Calculated properties

Calculations on InSc₂YN₄ in No. 119 (uniaxial strain ∥ [110]: -1%) with DFT (PBEsol) yield a unit-cell parameter a of 4.609 Å, a c of 9.266 Å, a density of 5.899 g/cm3, an average nearest-neighbor distance ⟨dNN⟩ of 2.241 Å, a d_min(Y–first shell) of 2.307 Å and a maximum first-shell bond length around yttrium of 2.395 Å. When unstrained SiC (27R, R3m) is measured, a = 3.073, c = 67.86 Å and the density is 3.21 g/cm³. With DFT (PBEsol), we obtain for 27R-SiC in R3m (+4.5% uniaxial strain along [0001]) a unit-cell parameter a of 3.068 Å, a c of 71.06 Å, a density of 3.104 g/cm3, an average nearest-neighbor distance ⟨dNN⟩ of 1.895 Å, a d_min(C–first shell) of 1.894 Å and a maximum first-shell bond length around carbon of 1.962 Å. Calculations on CoMn₃F₈ in No. 81 with PBE+U yield a unit-cell parameter a of 5.244 Å and a c of 5.244 Å. In experiments on ScN (cubic, Fm-3m) at ambient pressure, the density is 4.21 g/cm³ (theoretical (fully dense) density). With DFT (PBE), we obtain for zinc-blende ScN in F-43m (at 4.5 GPa) a unit-cell parameter a of 4.838 Å, a density of 3.459 g/cm3, an average nearest-neighbor distance ⟨dNN⟩ of 2.095 Å and an average Sc-site bond length (4 nearest neighbors) of 2.095 Å. Calculations on VTaTi₂Si₄ in No. 47 (uniaxial strain ∥ [010]: -1.5%) with r2SCAN meta-GGA yield a unit-cell parameter a of 3.520 Å, a length of lattice vector b of 4.327 Å, a c of 7.485 Å, a density of 6.408 g/cm3, an average nearest-neighbor distance ⟨dNN⟩ of 2.549 Å and a d_min(Ta–first shell) of 2.613 Å. Experimentally, AlP (zincblende, F-43m) has a density of 2.42 g/cm³ (298 K). With DFT (PBEsol), we obtain for wurtzite AlP in P63mc a unit-cell parameter a of 3.861 Å, a c of 6.339 Å, a density of 2.352 g/cm3 and an average nearest-neighbor distance ⟨dNN⟩ of 2.366 Å. With PBE+U, we obtain for K2AgFeF6 in I4/mmm a unit-cell parameter a of 6.169 Å and a c of 8.709 Å. Calculations on SnGe in No. 160 with DFT (PBEsol) yield a unit-cell parameter a of 4.317 Å, a c of 53.33 Å, a density of 5.536 g/cm3, an average nearest-neighbor distance ⟨dNN⟩ of 2.596 Å, a d_min(Ge–first shell) of 2.463 Å and a maximum first-shell bond length around germanium of 2.659 Å. Experimentally, unstrained HfN (Fm-3m) has a density of 14 g/cm³ (theoretical density). With DFT (PBEsol), we obtain for HfN (hafnium nitride) in No. 194 ((0001) plane strained biaxially by +1.5%) a unit-cell parameter a of 3.177 Å, a c of 5.367 Å, a density of 13.62 g/cm3, an average nearest-neighbor distance ⟨dNN⟩ of 2.273 Å, a d_min(Hf–first shell) of 2.273 Å and a maximum first-shell bond length around hafnium of 2.273 Å. Calculations on Na2Zr2MnF14 in C2/m with PBE+U yield a unit-cell parameter a of 9.096 Å, a length of lattice vector b of 6.911 Å, a c of 9.324 Å and a conventional-cell β of 92.90 deg. In the lab, AgBr (Fm-3m) at ambient pressure shows a = 5.76 Å. In the lab, AgBr (bromargyrite, Fm-3m) at ambient pressure shows a density of 6.4772 g/cm³ (X-ray). With r2SCAN meta-GGA, we obtain for rock-salt AgBr in Fm-3m (at 3 GPa) a unit-cell parameter a of 5.675 Å, a density of 6.823 g/cm3, an average nearest-neighbor distance ⟨dNN⟩ of 2.838 Å, a d_min(Br–first shell) of 2.838 Å, a maximum first-shell bond length around bromine of 2.838 Å and a ΔV/V of -5.484 %. With DFT (PBEsol), we obtain for BaSrTi2O6 in P4/mmm a unit-cell parameter a of 3.935 Å, a c of 7.866 Å, a density of 5.682 g/cm3, an average nearest-neighbor distance ⟨dNN⟩ of 2.119 Å, a d_min(Ti–first shell) of 1.933 Å and a maximum first-shell bond length around titanium of 2.000 Å. With DFT (PBEsol), we obtain for NbTaLi₂O₆ in No. 146 (uniaxial strain ∥ [112̄0]: -1.2%) a unit-cell parameter a of 5.131 Å, a c of 13.84 Å, a density of 6.103 g/cm3, an average nearest-neighbor distance ⟨dNN⟩ of 1.924 Å, a d_min(Ta–first shell) of 1.901 Å and a maximum first-shell bond length around tantalum of 2.096 Å. With DFT (PBEsol), we obtain for Al₂Ga₃InP₆ in No. 146 (uniaxial strain ∥ [11̄00]: -0.5%) a unit-cell parameter a of 6.715 Å, a c of 19.26 Å, a density of 3.722 g/cm3, an average nearest-neighbor distance ⟨dNN⟩ of 2.369 Å, a d_min(Ga–first shell) of 2.361 Å and a maximum first-shell bond length around gallium of 2.389 Å. Experiment gives unstrained SrRuO3 (orthorhombic perovskite, Pnma) a density of 6518 kg/m³. Calculations on SrRuO₃ (SRO) in No. 74 ((001) plane strained biaxially by -3%) with DFT (PBEsol) yield a unit-cell parameter a of 5.322 Å, a length of lattice vector b of 7.544 Å, a c of 5.736 Å, a density of 6.827 g/cm3, an average nearest-neighbor distance ⟨dNN⟩ of 2.053 Å and a d_min(Sr–first shell) of 2.442 Å. Calculations on MoSi₃O₈ in No. 115 (at a pressure of 12 GPa) with DFT (PBE) yield a unit-cell parameter a of 3.539 Å, a c of 8.969 Å, a density of 4.556 g/cm3, an average nearest-neighbor distance ⟨dNN⟩ of 1.768 Å and an average Mo-site bond length (4 nearest neighbors) of 1.898 Å.